- YNiGe2 (Cmcm), geometry optimized at the r²SCAN level, axis convention a < c < b: DFT-r2SCAN product ρλ of resistivity and mean free path (constant mean free path, along a) 12.8 ×10⁻¹⁶ Ω m², product ρλ of resistivity and mean free path (constant mean free path, along b) 22.6 ×10⁻¹⁶ Ω m², product ρλ of resistivity and mean free path (constant mean free path, along c) 12.5 ×10⁻¹⁶ Ω m², product ρλ of resistivity and mean free path (constant mean free path, from the conductivity's mean over directions) 14.8 ×10⁻¹⁶ Ω m²
- Au3Cd (Pm-3m), r2SCAN structure: r²SCAN + SOC product ρλ of resistivity and mean free path (constant mean free path) 9.06 ×10⁻¹⁶ Ω m²
- AlB2-type TaB2 (P6/mmm), r2SCAN structure: DFT-HSE06 product ρλ of resistivity and mean free path (constant mean free path, along a) 5.83 ×10⁻¹⁶ Ω m², product ρλ of resistivity and mean free path (constant mean free path, along c) 5.60 ×10⁻¹⁶ Ω m², product ρλ of resistivity and mean free path (constant mean free path, from the conductivity's mean over directions) 5.75 ×10⁻¹⁶ Ω m²
- BaCdGe (P6_3/mmc), geometry optimized at the r²SCAN level: LAK (remark: its Fermi surface is small, so slight doping could change this greatly) product ρλ of resistivity and mean free path (constant mean free path, along a) 213 ×10⁻¹⁶ Ω m², product ρλ of resistivity and mean free path (constant mean free path, along c) 524 ×10⁻¹⁶ Ω m², product ρλ of resistivity and mean free path (constant mean free path, from the conductivity's mean over directions) 265 ×10⁻¹⁶ Ω m²
- LaNi2Al3 (Cmcm), r2SCAN structure, axes c < b < a: DFT-r2SCAN product ρλ of resistivity and mean free path (constant mean free path, along a) 15.4 ×10⁻¹⁶ Ω m², product ρλ of resistivity and mean free path (constant mean free path, along b) 20.9 ×10⁻¹⁶ Ω m², product ρλ of resistivity and mean free path (constant mean free path, along c) 23.7 ×10⁻¹⁶ Ω m², product ρλ of resistivity and mean free path (constant mean free path, from the conductivity's mean over directions) 19.3 ×10⁻¹⁶ Ω m²
- platinum(II,IV) oxide (Pm-3n), geometry optimized at the r²SCAN level: DFT-r2SCAN product ρλ of resistivity and mean free path (constant mean free path) 16.7 ×10⁻¹⁶ Ω m²
- Zr5Sb3S (P6_3/mcm), geometry optimized at the r²SCAN level: DFT-r2SCAN product ρλ of resistivity and mean free path (constant mean free path, along a) 32.4 ×10⁻¹⁶ Ω m², product ρλ of resistivity and mean free path (constant mean free path, along c) 15.5 ×10⁻¹⁶ Ω m², product ρλ of resistivity and mean free path (constant mean free path, from the conductivity's mean over directions) 23.8 ×10⁻¹⁶ Ω m²
- Ca5Si3 (I4/mcm), r2SCAN structure: LAK (remark: the structure isn't fully relaxed; its Fermi surface is small, so slight doping could change this greatly) product ρλ of resistivity and mean free path (constant mean free path, along a) 228 ×10⁻¹⁶ Ω m², product ρλ of resistivity and mean free path (constant mean free path, along c) 259 ×10⁻¹⁶ Ω m², product ρλ of resistivity and mean free path (constant mean free path, from the conductivity's mean over directions) 237 ×10⁻¹⁶ Ω m²
- LuNiGa2 (Cmcm), geometry optimized at the r²SCAN level, axis convention a < c < b: r²SCAN + SOC product ρλ of resistivity and mean free path (constant mean free path, along a) 11.6 ×10⁻¹⁶ Ω m², product ρλ of resistivity and mean free path (constant mean free path, along b) 19.9 ×10⁻¹⁶ Ω m², product ρλ of resistivity and mean free path (constant mean free path, along c) 22.4 ×10⁻¹⁶ Ω m², product ρλ of resistivity and mean free path (constant mean free path, from the conductivity's mean over directions) 16.6 ×10⁻¹⁶ Ω m²
- 1T-Nb2CS2, geometry optimized at the r²SCAN level: LAK (remark: without dispersion, so weakly bound layers or chains may lie too far apart) product ρλ of resistivity and mean free path (constant mean free path, along a) 13.3 ×10⁻¹⁶ Ω m², product ρλ of resistivity and mean free path (constant mean free path, along c) 308 ×10⁻¹⁶ Ω m², product ρλ of resistivity and mean free path (constant mean free path, from the conductivity's mean over directions) 19.5 ×10⁻¹⁶ Ω m²
- Lu2Ir3Si5 (Ibam), crystal structure from r2SCAN, cell edges c, a, b in order of increasing length: DFT-HSE06 product ρλ of resistivity and mean free path (constant mean free path, along a) 34.4 ×10⁻¹⁶ Ω m², product ρλ of resistivity and mean free path (constant mean free path, along b) 29.2 ×10⁻¹⁶ Ω m², product ρλ of resistivity and mean free path (constant mean free path, along c) 24.6 ×10⁻¹⁶ Ω m², product ρλ of resistivity and mean free path (constant mean free path, from the conductivity's mean over directions) 28.9 ×10⁻¹⁶ Ω m²
- LaRu2Ge2 (I4/mmm), geometry optimized at the r²SCAN level: DFT-PBEsol product ρλ of resistivity and mean free path (constant mean free path, along a) 26.7 ×10⁻¹⁶ Ω m², product ρλ of resistivity and mean free path (constant mean free path, along c) 10.0 ×10⁻¹⁶ Ω m², product ρλ of resistivity and mean free path (constant mean free path, from the conductivity's mean over directions) 17.2 ×10⁻¹⁶ Ω m²
- La2CCl (R-3m), geometry optimized at the r²SCAN level: r²SCAN + SOC product ρλ of resistivity and mean free path (constant mean free path, along a) 15.9 ×10⁻¹⁶ Ω m², product ρλ of resistivity and mean free path (constant mean free path, along c) 77.4 ×10⁻¹⁶ Ω m², product ρλ of resistivity and mean free path (constant mean free path, from the conductivity's mean over directions) 21.6 ×10⁻¹⁶ Ω m²
- BaPd4B (Pnma), r²SCAN geometry, b < a < c setting: LAK product ρλ of resistivity and mean free path (constant mean free path, along a) 19.5 ×10⁻¹⁶ Ω m², product ρλ of resistivity and mean free path (constant mean free path, along b) 34.0 ×10⁻¹⁶ Ω m², product ρλ of resistivity and mean free path (constant mean free path, along c) 64.6 ×10⁻¹⁶ Ω m², product ρλ of resistivity and mean free path (constant mean free path, from the conductivity's mean over directions) 31.2 ×10⁻¹⁶ Ω m²
- Ru2Al3 (I4/mmm), geometry optimized at the r²SCAN level: DFT-r2SCAN product ρλ of resistivity and mean free path (constant mean free path, along a) 13.7 ×10⁻¹⁶ Ω m², product ρλ of resistivity and mean free path (constant mean free path, along c) 31.7 ×10⁻¹⁶ Ω m², product ρλ of resistivity and mean free path (constant mean free path, from the conductivity's mean over directions) 16.9 ×10⁻¹⁶ Ω m²
- CaGaSn (P6_3/mmc), geometry optimized at the r²SCAN level: DFT-PBEsol product ρλ of resistivity and mean free path (constant mean free path, along a) 74.2 ×10⁻¹⁶ Ω m², product ρλ of resistivity and mean free path (constant mean free path, along c) 65.9 ×10⁻¹⁶ Ω m², product ρλ of resistivity and mean free path (constant mean free path, from the conductivity's mean over directions) 71.2 ×10⁻¹⁶ Ω m²
- Li2AgAl (F-43m): TASK (remark: not checked against measurements) product ρλ of resistivity and mean free path (constant mean free path) 8.90 ×10⁻¹⁶ Ω m²
- rock-salt tin monophosphide: DFT-r2SCAN (remark: not checked against measurements) product ρλ of resistivity and mean free path (constant mean free path) 9.18 ×10⁻¹⁶ Ω m²
- B2 TiFe, geometry optimized at the r²SCAN level: DFT-PBEsol product ρλ of resistivity and mean free path (constant mean free path) 20.4 ×10⁻¹⁶ Ω m²
- S phase (Al2CuMg): r²SCAN + SOC (remark: not checked against measurements) product ρλ of resistivity and mean free path (constant mean free path, along a) 11.4 ×10⁻¹⁶ Ω m², product ρλ of resistivity and mean free path (constant mean free path, along b) 16.2 ×10⁻¹⁶ Ω m², product ρλ of resistivity and mean free path (constant mean free path, along c) 10.4 ×10⁻¹⁶ Ω m², product ρλ of resistivity and mean free path (constant mean free path, averaged over directions) 12.2 ×10⁻¹⁶ Ω m²
- Lu5Ge3C (P6_3/mcm), geometry optimized at the r²SCAN level: DFT-PBEsol product ρλ of resistivity and mean free path (constant mean free path, along a) 44.9 ×10⁻¹⁶ Ω m², product ρλ of resistivity and mean free path (constant mean free path, along c) 13.5 ×10⁻¹⁶ Ω m², product ρλ of resistivity and mean free path (constant mean free path, from the conductivity's mean over directions) 25.3 ×10⁻¹⁶ Ω m²
- LaIrSi-type BaPtAs, geometry optimized at the r²SCAN level: r²SCAN + SOC (remark: without dispersion, so weakly bound layers or chains may lie too far apart) product ρλ of resistivity and mean free path (constant mean free path) 75.2 ×10⁻¹⁶ Ω m²
- LuPtSn (P-62m), geometry optimized at the r²SCAN level: r²SCAN + SOC product ρλ of resistivity and mean free path (constant mean free path, along a) 51.2 ×10⁻¹⁶ Ω m², product ρλ of resistivity and mean free path (constant mean free path, along c) 14.0 ×10⁻¹⁶ Ω m², product ρλ of resistivity and mean free path (constant mean free path, from the conductivity's mean over directions) 27.1 ×10⁻¹⁶ Ω m²
- YCu2Ge2 (I4/mmm), r2SCAN structure: DFT-HSE06 product ρλ of resistivity and mean free path (constant mean free path, along a) 18.7 ×10⁻¹⁶ Ω m², product ρλ of resistivity and mean free path (constant mean free path, along c) 18.2 ×10⁻¹⁶ Ω m², product ρλ of resistivity and mean free path (constant mean free path, from the conductivity's mean over directions) 18.5 ×10⁻¹⁶ Ω m²
- RbAu4In6 (P-6m2), r2SCAN structure: DFT-r2SCAN product ρλ of resistivity and mean free path (constant mean free path, along a) 22.1 ×10⁻¹⁶ Ω m², product ρλ of resistivity and mean free path (constant mean free path, along c) 12.4 ×10⁻¹⁶ Ω m², product ρλ of resistivity and mean free path (constant mean free path, from the conductivity's mean over directions) 17.5 ×10⁻¹⁶ Ω m²
- NbRh (Pmma): DFT-r2SCAN (remark: not checked against measurements; the lattice has imaginary phonons at 295 K in one or more functionals) product ρλ of resistivity and mean free path (constant mean free path, along a) 11.6 ×10⁻¹⁶ Ω m², product ρλ of resistivity and mean free path (constant mean free path, along b) 6.64 ×10⁻¹⁶ Ω m², product ρλ of resistivity and mean free path (constant mean free path, along c) 7.56 ×10⁻¹⁶ Ω m², product ρλ of resistivity and mean free path (constant mean free path, averaged over directions) 8.13 ×10⁻¹⁶ Ω m²
- HfRhSi (Pnma), r²SCAN geometry, b < a < c setting: LAK product ρλ of resistivity and mean free path (constant mean free path, along a) 20.5 ×10⁻¹⁶ Ω m², product ρλ of resistivity and mean free path (constant mean free path, along b) 15.5 ×10⁻¹⁶ Ω m², product ρλ of resistivity and mean free path (constant mean free path, along c) 14.9 ×10⁻¹⁶ Ω m², product ρλ of resistivity and mean free path (constant mean free path, from the conductivity's mean over directions) 16.6 ×10⁻¹⁶ Ω m²
- NiAs-type scandium monotelluride, geometry optimized at the r²SCAN level: DFT-HSE06 (remark: without dispersion, so weakly bound layers or chains may lie too far apart) product ρλ of resistivity and mean free path (constant mean free path, along a) 30.8 ×10⁻¹⁶ Ω m², product ρλ of resistivity and mean free path (constant mean free path, along c) 12.5 ×10⁻¹⁶ Ω m², product ρλ of resistivity and mean free path (constant mean free path, from the conductivity's mean over directions) 20.7 ×10⁻¹⁶ Ω m²
- LuPtP (P-6m2), r2SCAN structure: DFT-r2SCAN (remark: the lattice has imaginary phonons at 295 K in one or more functionals) product ρλ of resistivity and mean free path (constant mean free path, along a) 17.7 ×10⁻¹⁶ Ω m², product ρλ of resistivity and mean free path (constant mean free path, along c) 14.2 ×10⁻¹⁶ Ω m², product ρλ of resistivity and mean free path (constant mean free path, from the conductivity's mean over directions) 16.4 ×10⁻¹⁶ Ω m²
- BaAg5 (P6/mmm): r²SCAN + SOC (remark: not checked against measurements) product ρλ of resistivity and mean free path (constant mean free path, along a) 21.5 ×10⁻¹⁶ Ω m², product ρλ of resistivity and mean free path (constant mean free path, along c) 9.07 ×10⁻¹⁶ Ω m², product ρλ of resistivity and mean free path (constant mean free path, averaged over directions) 14.7 ×10⁻¹⁶ Ω m²
- IrCuB (Fdd2), crystal structure from r2SCAN, cell edges c, a, b in order of increasing length: DFT-HSE06 product ρλ of resistivity and mean free path (constant mean free path, along a) 58.1 ×10⁻¹⁶ Ω m², product ρλ of resistivity and mean free path (constant mean free path, along b) 47.8 ×10⁻¹⁶ Ω m², product ρλ of resistivity and mean free path (constant mean free path, along c) 37.8 ×10⁻¹⁶ Ω m², product ρλ of resistivity and mean free path (constant mean free path, from the conductivity's mean over directions) 46.5 ×10⁻¹⁶ Ω m²
- beta-YAl3 (R-3m), r2SCAN structure: DFT-r2SCAN product ρλ of resistivity and mean free path (constant mean free path, along a) 19.8 ×10⁻¹⁶ Ω m², product ρλ of resistivity and mean free path (constant mean free path, along c) 17.9 ×10⁻¹⁶ Ω m², product ρλ of resistivity and mean free path (constant mean free path, from the conductivity's mean over directions) 19.1 ×10⁻¹⁶ Ω m²